DFT results

At the PBEsol level, monoclinic GeSi₃O₈ in No. 5 ((100) biaxial strain, ε = -2.4%) shows a lattice parameter a of 7.125 Å, a cell parameter along the b axis of 6.939 Å, a c-axis lattice parameter of 6.842 Å, a ρ_calc of 2.797 g/cm3, an average nearest-neighbor distance of 1.634 Å and a shortest Ge–neighbor distance in the first coordination shell of 1.741 Å.
According to PBEsol, rhombohedral Mn₂NiAuSb₂ in No. 160 (external pressure of 4 GPa) has a lattice parameter a of 4.229 Å, a c-axis lattice parameter of 21.11 Å, a ρ_calc of 9.279 g/cm3, an average nearest-neighbor distance of 2.520 Å, a shortest Mn–neighbor distance in the first coordination shell of 2.444 Å and a longest Mn bond length in the first coordination shell of 2.950 Å.
At the PBE level, Sr2Bi2O4BrCl in Amm2 (-1.5% biaxial strain in the (001) plane) shows a lattice parameter a of 5.620 Å, a cell parameter along the b axis of 5.741 Å, a c-axis lattice parameter of 13.13 Å, a ρ_calc of 6.055 g/cm3, an average nearest-neighbor distance of 2.496 Å and a shortest Sr–neighbor distance in the first coordination shell of 2.485 Å.
At the PBE level, orthorhombic Na₃Ag₂F₅ in No. 71 (-2% strain applied along the [001] axis) shows a lattice parameter a of 3.412 Å, a cell parameter along the b axis of 4.880 Å, a c-axis lattice parameter of 17.11 Å, a ρ_calc of 4.428 g/cm3, an average nearest-neighbor distance of 2.372 Å and a shortest Na–neighbor distance in the first coordination shell of 2.303 Å.
According to r2SCAN, tetragonal Pb₂Cd₃ZnSe₆ in No. 123 (external pressure of 1.5 GPa) has a lattice parameter a of 4.129 Å, a c-axis lattice parameter of 16.93 Å, a ρ_calc of 7.426 g/cm3, an average nearest-neighbor distance of 2.752 Å, a shortest Pb–neighbor distance in the first coordination shell of 2.920 Å and a longest Pb bond length in the first coordination shell of 2.990 Å.
At the PBEsol level, orthorhombic CdMg₃S₂Se₂ in No. 35 shows a lattice parameter a of 8.244 Å, a cell parameter along the b axis of 8.255 Å, a c-axis lattice parameter of 5.826 Å, a ρ_calc of 3.412 g/cm3, an average nearest-neighbor distance of 2.495 Å and a shortest Se–neighbor distance in the first coordination shell of 2.555 Å.
At the PBEsol level, Mg2AsTe2 in P63/mmc shows a lattice parameter a of 4.085 Å, a c-axis lattice parameter of 17.12 Å, a ρ_calc of 5.082 g/cm3, an average nearest-neighbor distance of 2.826 Å, a shortest As–neighbor distance in the first coordination shell of 2.774 Å and a longest As bond length in the first coordination shell of 2.774 Å.
According to PBEsol, NbVN2 in P4/mmm has a lattice parameter a of 3.006 Å, a c-axis lattice parameter of 4.245 Å, a ρ_calc of 7.440 g/cm3 and an average nearest-neighbor distance of 2.122 Å.
Measurements on Mn3GaC (cubic perovskite, Pm-3m) find a = 3.898 Å (X-ray diffraction). At the PBEsol level, antiperovskite Mn₃GaC in No. 221 (FM state) shows a lattice parameter a of 3.762 Å, a ρ_calc of 7.688 g/cm3 and an average nearest-neighbor distance of 2.037 Å.
At the PBEsol level, Ni3Al4 in C2/m (+1% uniaxial strain along [010]) shows a lattice parameter a of 11.29 Å, a cell parameter along the b axis of 3.880 Å, a c-axis lattice parameter of 4.729 Å, a ρ_calc of 4.786 g/cm3, an average nearest-neighbor distance of 2.394 Å and a shortest Ni–neighbor distance in the first coordination shell of 2.377 Å.
In experiments on unstrained Tl (α, P63/mmc), a = 3.457, c = 5.525 Å. At the PBE level, hcp Tl ((0001) biaxial strain, ε = -0.5%) shows a lattice parameter a of 3.599 Å and a longest Tl bond length in the first coordination shell of 3.599 Å.
Experiment gives HfO2 (phase not stated) a density of 10.108 g/cm³ (X-ray diffraction). According to PBEsol, anatase HfO₂ in No. 141 has a lattice parameter a of 3.998 Å, a c-axis lattice parameter of 10.51 Å, a ρ_calc of 8.323 g/cm3 and an average nearest-neighbor distance of 2.061 Å.
Experiment gives PdSe2 (distorted pyrite-type orthorhombic, Pbca) a density of 6.77 g/cm³. According to PBEsol, pyrite-type PdSe₂ has a lattice parameter a of 6.152 Å, a ρ_calc of 7.540 g/cm3, an average nearest-neighbor distance of 2.495 Å, a shortest Pd–neighbor distance in the first coordination shell of 2.571 Å and a longest Pd bond length in the first coordination shell of 2.571 Å.
According to rev-vdW-DF2, trigonal SiSbI in No. 156 has a lattice parameter a of 4.032 Å, a c-axis lattice parameter of 6.133 Å, a ρ_calc of 5.321 g/cm3 and an average nearest-neighbor distance of 2.819 Å.
According to LDA, orthorhombic Nb₈C₅N in No. 65 ((010) biaxial strain, ε = -0.5%) has a lattice parameter a of 6.171 Å, a cell parameter along the b axis of 8.802 Å, a c-axis lattice parameter of 6.176 Å, a ρ_calc of 8.092 g/cm3, an average nearest-neighbor distance of 2.137 Å and a shortest N–neighbor distance in the first coordination shell of 2.098 Å.
At the PBEsol level, VSnS4 in Cmmm (at 1 GPa) shows a lattice parameter a of 8.001 Å, a cell parameter along the b axis of 8.026 Å, a c-axis lattice parameter of 3.726 Å, a ρ_calc of 4.136 g/cm3, an average nearest-neighbor distance of 2.365 Å and a shortest V–neighbor distance in the first coordination shell of 2.327 Å.
At the r2SCAN level, trigonal InAl₂As₃ in No. 156 ((0001) biaxial strain, ε = -1%) shows a lattice parameter a of 4.071 Å, a c-axis lattice parameter of 10.15 Å, a ρ_calc of 4.487 g/cm3, an average nearest-neighbor distance of 2.475 Å, a shortest In–neighbor distance in the first coordination shell of 2.568 Å and a longest In bond length in the first coordination shell of 2.635 Å.
According to PBE, tetragonal InGaAl₂Sb₄ in No. 115 (-2% strain applied along the [110] axis) has a lattice parameter a of 4.445 Å, a c-axis lattice parameter of 12.72 Å, a ρ_calc of 4.795 g/cm3, an average nearest-neighbor distance of 2.716 Å, a shortest Ga–neighbor distance in the first coordination shell of 2.704 Å and a longest Ga bond length in the first coordination shell of 2.704 Å.
At the PBE level, monoclinic ZrW₄Ti₃Si₈ in No. 6 shows a lattice parameter a of 6.114 Å, a cell parameter along the b axis of 4.004 Å, a c-axis lattice parameter of 9.768 Å, a ρ_calc of 8.298 g/cm3, an average nearest-neighbor distance of 2.526 Å and a lattice parameter β (conventional cell) of 90.61 degrees.
At the PBEsol level, a 2D sheet of InScTe₃ shows a lattice parameter a of 4.156 Å, a cell parameter along the b axis of 7.186 Å, an average nearest-neighbor distance of 2.865 Å and a height difference Δz between the highest and lowest atoms of 6.893 Å.
At the PBE level, tetragonal Si₂GeSn in No. 115 (-1.6% strain applied along the [110] axis) shows a lattice parameter a of 4.098 Å, a c-axis lattice parameter of 5.876 Å, a ρ_calc of 4.167 g/cm3, an average nearest-neighbor distance of 2.491 Å, a shortest Sn–neighbor distance in the first coordination shell of 2.586 Å and a longest Sn bond length in the first coordination shell of 2.586 Å.
According to PBE+D3(BJ), trigonal Al₂B₂N₃P in No. 156 has a lattice parameter a of 2.892 Å, a c-axis lattice parameter of 28.46 Å, a ρ_calc of 2.394 g/cm3 and an average nearest-neighbor distance of 1.774 Å.
According to r2SCAN, hexagonal Ti₄CoAlN₂ in No. 187 (-3% strain applied along the [0001] axis) has a lattice parameter a of 2.974 Å, a c-axis lattice parameter of 12.67 Å, a ρ_calc of 5.228 g/cm3, an average nearest-neighbor distance of 2.216 Å, a shortest Ti–neighbor distance in the first coordination shell of 2.069 Å and a longest Ti bond length in the first coordination shell of 2.098 Å.
According to PBEsol, monoclinic InSc₂BN₄ in No. 8 ((010) biaxial strain, ε = +1.5%) has a lattice parameter a of 11.57 Å, a cell parameter along the b axis of 3.376 Å, a c-axis lattice parameter of 5.823 Å, a ρ_calc of 4.512 g/cm3, an average nearest-neighbor distance of 1.836 Å and a shortest Sc–neighbor distance in the first coordination shell of 2.016 Å.
As measured, AuIn2 (Fm-3m) has a = 6.515 Å (fluorite type) and a density of 10.3 g/cm³. According to r2SCAN, AuIn2 in Fm-3m has a lattice parameter a of 6.570 Å, a ρ_calc of 9.992 g/cm3 and an average nearest-neighbor distance of 2.845 Å.
According to PBE+D3(BJ), rhombohedral MoAsI in No. 160 (-1% strain applied along the [11̄00] axis) has a lattice parameter a of 3.381 Å, a c-axis lattice parameter of 19.10 Å, a ρ_calc of 7.801 g/cm3, an average nearest-neighbor distance of 2.615 Å, a shortest As–neighbor distance in the first coordination shell of 2.546 Å and a longest As bond length in the first coordination shell of 2.552 Å.
At the PBE level, CaCo6As4 in P-6m2 shows a lattice parameter a of 6.836 Å and a c-axis lattice parameter of 3.637 Å.
According to r2SCAN, hexagonal TiReGe in No. 189 (-1% strain applied along the [112̄0] axis) has a lattice parameter a of 6.904 Å, a c-axis lattice parameter of 3.283 Å, a ρ_calc of 11.35 g/cm3, an average nearest-neighbor distance of 2.545 Å, a shortest Re–neighbor distance in the first coordination shell of 2.452 Å and a longest Re bond length in the first coordination shell of 2.569 Å.
At the rev-vdW-DF2 level, MnFeSe2 in P-4m2 shows a lattice parameter a of 3.543 Å, a c-axis lattice parameter of 5.767 Å, a ρ_calc of 6.162 g/cm3 and an average nearest-neighbor distance of 2.373 Å.
At the PBEsol level, monoclinic FeCrSi₂ in No. 4 (+3% strain applied along the [100] axis) shows a lattice parameter a of 4.628 Å, a cell parameter along the b axis of 4.416 Å, a c-axis lattice parameter of 4.449 Å, a ρ_calc of 5.991 g/cm3, an average nearest-neighbor distance of 2.282 Å and a shortest Si–neighbor distance in the first coordination shell of 2.234 Å.
According to PBEsol, monoclinic TaMnGe₄ in No. 12 (+2.4% strain applied along the [010] axis) has a lattice parameter a of 8.817 Å, a cell parameter along the b axis of 3.397 Å, a c-axis lattice parameter of 6.413 Å, a ρ_calc of 9.760 g/cm3, an average nearest-neighbor distance of 2.638 Å and a shortest Mn–neighbor distance in the first coordination shell of 2.612 Å.
At the rVV10 level, rhombohedral AlB₂N₃ in No. 155 (external pressure of 2 GPa) shows a lattice parameter a of 4.701 Å, a c-axis lattice parameter of 18.62 Å, a ρ_calc of 2.533 g/cm3, an average nearest-neighbor distance of 1.533 Å, a shortest N–neighbor distance in the first coordination shell of 1.394 Å and a longest N bond length in the first coordination shell of 1.569 Å.